- Ga2 Nb1 Ti2 [P4/mbm, tetragonal]: GGA-PBEsol formation energy -0.4 eV per atom
- LiNbO3-type TiFeO3: EV93 net magnetic moment 0.8 μB per atom
- Ba2 Ir1 S6 Sr1 [Fm-3m, cubic]: r2SCAN+SOC (remark: doubtful: a missing or small moment may come from starting with too little spin, or none) theoretical band gap 0.0 eV
- Ag1 Al2 Co4 Ni1 [Cmmm, orthorhombic]: GGA-PBEsol density 8.013 g/cm³, mean distance to the nearest neighbour 2.461 Å, lattice constant a 5.160 Å, lattice constant b 7.039 Å, lattice constant c 5.207 Å, mean distance from the Ag site to its 12 nearest neighbours 2.596 Å
- Ga1 Sb1 Sc2 [Cmcm, orthorhombic], -2.4% uniaxial strain along [001]: r²SCAN volume 23 Å³ per atom
- Co2 Rh1 [Fd-3m, cubic]: GGA-PBEsol bulk modulus 248 GPa
- Cd3GeS3Te [Amm2]: GLLB-SC theoretical band gap 1.6 eV
- LiCd2GaS4 [I-4]: PBEsol+D3(BJ) theoretical band gap 1.9 eV
- Cu6 O8 Si1 [F-43m, cubic]: GGA-PBEsol formation energy -0.6 eV per atom
- S2 Sb2 Sn2 Te3 [Cm, monoclinic], -4.5% biaxial strain in the (100) plane, other dimensions held: r²SCAN mean distance to the nearest neighbour 2.761 Å, shortest distance from Sn to its first shell of neighbours 2.605 Å, longest distance from Sn to its first shell of neighbours 3.402 Å
- Ag1 Cu2 [Cmcm, orthorhombic], +3% shear strain between [100] and [010]: MACE-MPA-0 (machine-learned potential) energy relative to the unstrained cell 1.863 meV/atom, shear stress 1.410 GPa
- Fe1 Pd12 Pt3 [P4/mmm, tetragonal]: MACE-MPA-0 (machine-learned potential) volume 15 Å³ per atom
- HgScAu [P-62m]: HSE density of states within about 0.4 eV of the Fermi level 0.546 states/eV per atom, shear modulus (Hill average) 35.18 GPa, Young's modulus (Hill average) 94.48 GPa, elastic constant C11 170.2 GPa, elastic constant C12 96.23 GPa, elastic constant C13 75.32 GPa
- CoNi2AuIn2 [P-4m2]: r²SCAN (remark: not the ground state) formation energy 0.1 eV per atom
- cubic Laves phase Au2Pb, -1.5% biaxial strain in the (001) plane: r²SCAN (remark: without LO-TO splitting) highest zone-center phonon frequency 179 cm⁻¹
- Sc2CdGa2 [P4/mbm]: r²SCAN volume 20 Å³ per atom